Simulation summary

SevenNet-l3i5 (machine-learned potential) run on GeZr₂O₆ (space group Cm) finished: Voigt–Reuss–Hill shear modulus = 46.72 GPa, Young's modulus E in the Hill approximation = 126.0 GPa, polycrystalline Poisson's ratio ν (Hill average) = 0.349, polycrystalline longitudinal sound velocity = 6.362 km s⁻¹, transverse wave speed cT in a polycrystalline solid = 3.064 km s⁻¹, ΘD (elastic) = 435.9 K
PET-OMat-S (machine-learned potential) run on Ti4RuAlC2 (space group P-6m2) finished: Voigt–Reuss–Hill shear modulus = 68.32 GPa, Young's modulus E in the Hill approximation = 179.5 GPa, C11 = 286.7 GPa, C12 = 101.0 GPa, C13 = 88.12 GPa, C33 = 320.1 GPa
SevenNet-l3i5 (machine-learned potential) run on InB₄N₅ (space group I-4m2) finished: Voigt–Reuss–Hill shear modulus = 145.7 GPa, Young's modulus E in the Hill approximation = 360.0 GPa, C11 = 526.4 GPa, C12 = 46.47 GPa, C13 = 128.8 GPa, C33 = 384.6 GPa
PBEsol run on Ga₅P₂AsSb₂ (space group R3m) finished: Voigt–Reuss–Hill shear modulus = 36.61 GPa, Young's modulus E in the Hill approximation = 92.27 GPa, C11 = 115.7 GPa, C12 = 42.45 GPa, C13 = 31.77 GPa, C33 = 134.1 GPa
PET-OMAD-S (machine-learned potential) run on MgCdZnS₃ (space group Cm) finished: Voigt–Reuss–Hill shear modulus = 20.91 GPa, Young's modulus E in the Hill approximation = 56.47 GPa, polycrystalline Poisson's ratio ν (Hill average) = 0.351, polycrystalline longitudinal sound velocity = 4.926 km s⁻¹, transverse wave speed cT in a polycrystalline solid = 2.363 km s⁻¹, ΘD (elastic) = 282.1 K
SevenNet-0 (machine-learned potential) run on Sc6Al2CO (space group Fm-3m) finished: Voigt–Reuss–Hill shear modulus = 41.03 GPa, Young's modulus E in the Hill approximation = 107.5 GPa, C11 = 181.5 GPa, C12 = 50.15 GPa, C44 = 29.66 GPa, polycrystalline Poisson's ratio ν (Hill average) = 0.309
rev-vdW-DF2 run on LiSnP (space group P3m1) finished: Voigt–Reuss–Hill shear modulus = 14.50 GPa, Young's modulus E in the Hill approximation = 37.30 GPa, C11 = 82.34 GPa, C12 = 23.15 GPa, C13 = 11.33 GPa
PBEsol run on Cs₂KInBr₃Cl (space group Pm) finished: Voigt–Reuss–Hill shear modulus = 6.29 GPa, Young's modulus E in the Hill approximation = 16.55 GPa, ω_max(Γ) of the simulation cell = 117.7 cm^-1, mixing energy relative to Cs₂KInBr₄ and Cs₂KInCl₄ in the P2/m structure = 0.928 meV/atom, polycrystalline Poisson's ratio ν (Hill average) = 0.315, polycrystalline longitudinal sound velocity = 2.514 km s⁻¹
PBEsol run on ZrSn₃S₆Se₂ (space group R-3m) finished: Voigt–Reuss–Hill shear modulus = 22.83 GPa, Young's modulus E in the Hill approximation = 56.95 GPa, C11 = 70.13 GPa, C12 = 21.02 GPa, C13 = 19.70 GPa
PET-OMAD-S (machine-learned potential) run on Hg₅Se₄Te (space group R3m) finished: Voigt–Reuss–Hill shear modulus = 12.25 GPa, Young's modulus E in the Hill approximation = 33.80 GPa, C11 = 67.55 GPa, C12 = 37.84 GPa, C13 = 33.68 GPa, C33 = 75.51 GPa
GFN1-xTB (tight binding) run on Si₃GeSn₂ (space group P3m1) finished: Voigt–Reuss–Hill shear modulus = 24.31 GPa, Young's modulus E in the Hill approximation = 65.03 GPa, C11 = 101.2 GPa, C12 = 48.39 GPa, C13 = 46.68 GPa, C33 = 114.8 GPa
PET-OMat-S (machine-learned potential) run on Ta₂FeCoPd₄ (space group Cmmm) finished: Voigt–Reuss–Hill shear modulus = 94.13 GPa, Young's modulus E in the Hill approximation = 238.1 GPa, polycrystalline Poisson's ratio ν (Hill average) = 0.265, polycrystalline longitudinal sound velocity = 4.792 km s⁻¹, transverse wave speed cT in a polycrystalline solid = 2.710 km s⁻¹, ΘD (elastic) = 367.0 K
MACE-MPA-0 (machine-learned potential) run on MgZn₄ (space group I4/m) finished: Voigt–Reuss–Hill shear modulus = 12.48 GPa, Young's modulus E in the Hill approximation = 34.78 GPa, C11 = 78.52 GPa, C12 = 43.87 GPa, C13 = 42.56 GPa, C33 = 74.05 GPa
Stillinger-Weber (force field) run on HgZn₅Se₂Te₄ (space group P3m1) finished: Voigt–Reuss–Hill shear modulus = 23.43 GPa, Young's modulus E in the Hill approximation = 62.10 GPa, C11 = 90.40 GPa, C12 = 44.96 GPa, C13 = 41.01 GPa, C33 = 97.62 GPa
PBEsol run on CaGa2As2 (space group R-3m) finished: Voigt–Reuss–Hill shear modulus = 39.73 GPa, Young's modulus E in the Hill approximation = 97.60 GPa, C11 = 122.2 GPa, C12 = 28.32 GPa, C13 = 34.23 GPa, C33 = 101.8 GPa
r2SCAN run on Mg₃NbN₃ (space group Cmcm) finished: Voigt–Reuss–Hill shear modulus = 52.80 GPa, Young's modulus E in the Hill approximation = 136.3 GPa, ω_max(Γ) of the simulation cell = 831.7 cm^-1, polycrystalline Poisson's ratio ν (Hill average) = 0.290, polycrystalline longitudinal sound velocity = 6.897 km s⁻¹, transverse wave speed cT in a polycrystalline solid = 3.748 km s⁻¹
PET-OMat-S (machine-learned potential) run on SnGe₂Si₇ (space group R3m) finished: Voigt–Reuss–Hill shear modulus = 48.85 GPa, Young's modulus E in the Hill approximation = 119.3 GPa, C11 = 142.1 GPa, C12 = 37.38 GPa, C13 = 32.15 GPa, C33 = 155.3 GPa
SevenNet-0 (machine-learned potential) run on Mg₂Zn₃S₄Te (space group R3m) finished: Voigt–Reuss–Hill shear modulus = 9.13 GPa, Young's modulus E in the Hill approximation = 25.98 GPa, C11 = 83.47 GPa, C12 = 46.55 GPa, C13 = 35.89 GPa, C33 = 101.8 GPa
PBEsol run on CaInAlS₄ (space group Cmcm) finished: Voigt–Reuss–Hill shear modulus = 11.19 GPa, Young's modulus E in the Hill approximation = 31.44 GPa, polycrystalline Poisson's ratio ν (Hill average) = 0.405, polycrystalline longitudinal sound velocity = 4.757 km s⁻¹, transverse wave speed cT in a polycrystalline solid = 1.898 km s⁻¹
PET-OMAD-S (machine-learned potential) run on diindium pentatelluride (space group I4/m) finished: Voigt–Reuss–Hill shear modulus = 15.89 GPa, Young's modulus E in the Hill approximation = 38.58 GPa, C11 = 42.83 GPa, C12 = 7.99 GPa, C13 = 12.43 GPa, C33 = 53.26 GPa
MACE-MPA-0 (machine-learned potential) run on BaSr₃Mg₂As₄ (space group Cm) finished: Voigt–Reuss–Hill shear modulus = 20.48 GPa, Young's modulus E in the Hill approximation = 52.08 GPa, polycrystalline Poisson's ratio ν (Hill average) = 0.271, polycrystalline longitudinal sound velocity = 3.974 km s⁻¹, transverse wave speed cT in a polycrystalline solid = 2.227 km s⁻¹, ΘD (elastic) = 237.2 K
PET-OMAD-S (machine-learned potential) run on IrPtAl₂ (space group Cmme) finished: Voigt–Reuss–Hill shear modulus = 83.87 GPa, Young's modulus E in the Hill approximation = 220.6 GPa, ω_max(Γ) of the simulation cell = 423.3 cm^-1, polycrystalline Poisson's ratio ν (Hill average) = 0.315, polycrystalline longitudinal sound velocity = 4.897 km s⁻¹, transverse wave speed cT in a polycrystalline solid = 2.545 km s⁻¹
PET-OMAD-S (machine-learned potential) run on Mg₂Cd₃Se₅ (space group I-4m2) finished: Voigt–Reuss–Hill shear modulus = 13.47 GPa, Young's modulus E in the Hill approximation = 37.02 GPa, C11 = 71.93 GPa, C12 = 32.95 GPa, C13 = 44.04 GPa, C33 = 57.31 GPa
PBEsol run on GaSc₃InN₅ (space group Imm2) finished: Voigt–Reuss–Hill shear modulus = 116.9 GPa, Young's modulus E in the Hill approximation = 294.7 GPa, polycrystalline Poisson's ratio ν (Hill average) = 0.261, polycrystalline longitudinal sound velocity = 7.878 km s⁻¹, transverse wave speed cT in a polycrystalline solid = 4.483 km s⁻¹
PET-OMat-S (machine-learned potential) run on Zr₂W₂C₃ (space group R-3m) finished: Voigt–Reuss–Hill shear modulus = 107.5 GPa, Young's modulus E in the Hill approximation = 281.6 GPa, C11 = 434.6 GPa, C12 = 118.6 GPa, C13 = 168.8 GPa, C33 = 440.4 GPa
PET-OMat-S (machine-learned potential) run on Hf₃Zn (space group Pm-3m) finished: Voigt–Reuss–Hill shear modulus = 58.78 GPa, Young's modulus E in the Hill approximation = 148.7 GPa, C11 = 166.6 GPa, C12 = 74.60 GPa, C44 = 69.27 GPa, polycrystalline Poisson's ratio ν (Hill average) = 0.265
PET-OMat-S (machine-learned potential) run on Cd₂AlAsN₄ (space group Pmn2₁) finished: Voigt–Reuss–Hill shear modulus = 61.80 GPa, Young's modulus E in the Hill approximation = 161.2 GPa, ω_max(Γ) of the simulation cell = 785.5 cm^-1, polycrystalline Poisson's ratio ν (Hill average) = 0.304, polycrystalline longitudinal sound velocity = 6.078 km s⁻¹, transverse wave speed cT in a polycrystalline solid = 3.225 km s⁻¹
PET-MAD-S 1.6 (machine-learned potential) run on ZnGeAsSb (space group Cc) finished: Voigt–Reuss–Hill shear modulus = 32.88 GPa, Young's modulus E in the Hill approximation = 82.78 GPa, polycrystalline Poisson's ratio ν (Hill average) = 0.259, polycrystalline longitudinal sound velocity = 4.293 km s⁻¹, transverse wave speed cT in a polycrystalline solid = 2.449 km s⁻¹, ΘD (elastic) = 275.9 K
PBEsol run on CaCdH₂O₂F₂ (space group Pm) finished: Voigt–Reuss–Hill shear modulus = 27.07 GPa, Young's modulus E in the Hill approximation = 72.58 GPa, ω_max(Γ) of the simulation cell = 3368 cm^-1, mixing energy relative to CaHOF and CdHOF in the Pmn21 structure = -0.987 meV/atom, polycrystalline Poisson's ratio ν (Hill average) = 0.341, polycrystalline longitudinal sound velocity = 5.293 km s⁻¹
PET-MAD-S 1.6 (machine-learned potential) run on Zr₃WO₈ (space group P1) finished: Voigt–Reuss–Hill shear modulus = 90.13 GPa, Young's modulus E in the Hill approximation = 234.7 GPa, ω_max(Γ) of the simulation cell = 722.7 cm^-1, polycrystalline Poisson's ratio ν (Hill average) = 0.302, polycrystalline longitudinal sound velocity = 6.675 km s⁻¹, transverse wave speed cT in a polycrystalline solid = 3.554 km s⁻¹
PET-OMat-S (machine-learned potential) run on Ti₃SeS (space group Cmcm) finished: Voigt–Reuss–Hill shear modulus = 25.25 GPa, Young's modulus E in the Hill approximation = 64.17 GPa, polycrystalline Poisson's ratio ν (Hill average) = 0.271, polycrystalline longitudinal sound velocity = 4.205 km s⁻¹, transverse wave speed cT in a polycrystalline solid = 2.358 km s⁻¹, ΘD (elastic) = 294.8 K
PET-OMat-S (machine-learned potential) run on Sn₂CGe (space group P-4m2) finished: Voigt–Reuss–Hill shear modulus = 34.20 GPa, Young's modulus E in the Hill approximation = 87.73 GPa, C11 = 111.2 GPa, C12 = 43.94 GPa, C13 = 49.85 GPa, C33 = 96.41 GPa